Computed values

- Ti16Sn8O47Se (Cm): r2SCANh ΔHf -2.74 eV per atom
- V2O5 (Pnma), interstitial H: the study of a defect in HSE06 (with r2SCAN+rVV10's lattice and size correction) deepest defect level from the nearest band edge (HSE06) 1.13 eV, Hi donor depth below the CBM, calculated with the HSE06 hybrid functional 1.13 eV, formation energy of interstitial H⁺ at the valence band maximum (HSE06, relative to H2 gas) -3.05 eV
- zinc titanium nitride (Pna21): r²SCAN volume 12.0 Å3/atom
- LaPd8Cu4 (I4/mmm): r²SCAN volume 15.2 Å3/atom
- magnesium hafnate (R-3): HSE06 calculated direct band gap 6.78 eV, calculated energy gap including spin-orbit interaction 6.74 eV
- beta-sodium metavanadate: r²SCAN ΔHf -2.51 eV per atom [expt.: NaVO3 (phase not stated): formation enthalpy = -1145 kJ/mol (monoclinic)]
- La6Rh3Au (P21/m), (10-2) surface: r²SCAN electron work function 2.66 eV
- Sr2Al2O5 (310) (Ima2): r2SCAN+rVV10 surface formation energy 1.41 J m⁻²
- UCl4F (I4/m): r2SCAN+rVV10 site magnetic moment (max.) 1.00 Bohr magnetons, magnetization 0.00 T, lowest energy among non-FM spin configurations, referenced to FM -1 meV per magnetic atom
- Au2Cd3 (20-25) (R-3m): r²SCAN electron work function 4.02 eV
- CaSnBr4 (C2/m): G0W0 with spin-orbit coupling calculated Eg 4.17 eV
- barium metasilicate (P4mm): r2SCAN+rVV10 net magnetic moment μ 0.00 μB/atom